Calculated properties

| Compound | Space group | System | Method | Cubic anharmonic force as a percentage of the harmonic force at classical thermal displacements | Percent of heat-carrying phonon scattering due to four-phonon processes | Percentage contribution of tunneling to thermal conductivity |
|---|---|---|---|---|---|---|
| BaFe2(PO4)2 | #1 | evaluated at temperature T = 600 K | r2SCAN+U | 20 | 15 | 26 |
| BaGa2B2O7 | #63 | evaluated at temperature T = 300 K | r²SCAN | 15 | 17 | 8 |
| MgCuP | Pnma | at 300 K | r²SCAN | 21 | 10 | 11 |
| CdInSbSe | #160 | evaluated at temperature T = 600 K | r2SCAN+rVV10 | 30 | 37 | 4 |
| Nd2MgTiO6 | P21/c | at 300 K | r²SCAN | 14 | 6 | 9 |
| MnGeTeO6 | #163 | evaluated at temperature T = 600 K | r2SCAN+U | 17 | 10 | 9 |
| Mg6NiO8 | #225 | evaluated at temperature T = 600 K | r2SCAN+U | 19 | 9 | 11 |
| BaNiO2 | #63 | evaluated at temperature T = 300 K | r2SCAN+U | 17 | 15 | 4 |
| Li5NbO5 | #15 | evaluated at temperature T = 300 K | r²SCAN | 18 | 9 | 20 |
| LiLa4AuO8 | #65 | evaluated at temperature T = 300 K | r²SCAN | 16 | 11 | 9 |
| AgBi5Se8 | F-43m | at 300 K | r2SCAN+rVV10 | 24 | 10 | 39 |
| MgSb2S4 | C2/m | at 600 K | r2SCAN+rVV10 | 25 | 11 | 14 |
| BaCaMgSbAs | #36 | evaluated at temperature T = 300 K | r2SCAN+rVV10 | 18 | 6 | 4 |
| CaSnN2 | #166 | evaluated at temperature T = 600 K | r²SCAN | 20 | 8 | 4 |
| Sr3GeO5 | #130 | evaluated at temperature T = 300 K | r²SCAN | 16 | 14 | 26 |
| FePS | Pmn21 | at 600 K | r²SCAN | 16 | 13 | 1 |
| HfF4 | P42/m | at 300 K | r²SCAN | 15 | 5 | 11 |
| ZnMnIrO6 | #163 | evaluated at temperature T = 600 K | r2SCAN+U | 19 | 13 | 10 |
| ZnIn2Te2Se2 | #1 | evaluated at temperature T = 600 K | r2SCAN+rVV10 | 28 | 16 | 4 |
| Zn4TeSe2S | #121 | evaluated at temperature T = 300 K | r²SCAN | 21 | 14 | 1 |
| MgNiF4 | #109 | evaluated at temperature T = 600 K | r2SCAN+U | 28 | 14 | 13 |
| Sr2GdBiO6 | #14 | evaluated at temperature T = 300 K | r²SCAN | 16 | 11 | 13 |
| double perovskite Ba2InNbO6 | - | evaluated at temperature T = 600 K | r²SCAN | 21 | 22 | 20 |
| SrMn2P2 | #139 | evaluated at temperature T = 300 K | r²SCAN | 20 | 14 | 2 |